Compound, System, Functional, Remark, E_vac − EF [eV]
V4N3, "thin (100)-oriented layer, ~8 Å thick, outermost V replaced by Fe", r²SCAN, doubtful, 4.2